First-principles data

compound  symmetry  system  method  remark  formation energy per atom [eV/atom]
rhombohedral MgPb₃SnTe₅  R3m  R3m order with 7% unlike pairs  DFT-PBEsol  -  -0.44
tetragonal TiW₂CrN₂  P4mm  -  DFT-PBEsol  -  -0.77
monoclinic Li₂Al₂SiS₆  Cc  -  DFT (LDA)  doubtful: it includes the strain energy of another functional's geometry  -1.19
tetragonal ordered CaSnSe₀.₅S₁.₅  I4/mmm  -  DFT (LDA)  doubtful: it includes the strain energy of another functional's geometry  -1.37
tetragonal YScAl₆  P4/mmm  -  PET-MAD-S 1.6 (machine-learned potential)  -  -0.45
tetragonal Mg₂Cu₂BiSb  P4̄m2  -  DFT-HSE06  -  -0.28
Mg2SnHg2Te5  R3m  -  DFT-r2SCAN  -  -0.45
rhombohedral Pd₃Cu₂  R3̄m  -  DFT-HSE06  -  -0.07
orthorhombic CaS₂  Pna2₁  -  rev-vdW-DF2  -  -1.53
triclinic GaSbO₄  P1  -  SOGGA  doubtful: it includes the strain energy of another functional's geometry  -1.54
VRu3  Pm-3m  -  r2SCAN+SOC  -  -0.09
Al5N2PAs2  R3m  R3m order with 30% unlike pairs  SCAN+rVV10  doubtful: it includes the strain energy of another functional's geometry  -0.65
orthorhombic Y₂TaCo₂  Immm  -  SevenNet-0 (machine-learned potential)  -  -0.13
orthorhombic ordered Zn₀.₇₅Hg₀.₂₅Se  Fmm2  Amm2 order  SevenNet-0 (machine-learned potential)  -  -0.58
hexagonal ScHfN  P6̄m2  -  DFT-r2SCAN  -  -1.39
tetragonal CaMnSb₂  P4/nmm  -  DFT-PBEsol  -  -0.46